DFT results

1. (101) face of alpha-cristobalite SiO₂ with 2.4 O-bound trimethylsilyl groups and 2.4 OH groups per square nanometre, F atom (in F3Si; bonded to Si; one of 3 alike) of reacted SiF4 (split into CH3F3Si (with CH3 from the slab, with no bond to the surface) and F (on Si)), at a coverage of 0.61/nm²: r2SCAN ΔSCF on r2SCAN+rVV10 geometries (remark: its lab check passed, but had no case like this; one of several forms of this termination; other products may be lower) fluorine 1s ionisation energy referred to the adsorbate-free surface's vacuum level after calibration against a single measured line 692.28 eV
2. the reaction CH3* → CH2* + H* on Al-terminated γ-TiAl(110): harmonic transition-state theory on RPBE//rev-vdW-DF2 log10 of the forward rate constant in s⁻¹ at 200 °C -1.1, log10 of the forward rate constant in s⁻¹ at 300 °C 1.1, log10 of the forward rate constant in s⁻¹ at 400 °C 2.6, log₁₀(k_−1/s⁻¹), reverse step, per site with θ = 1 for each reacting adsorbate, T = 300 °C -0.1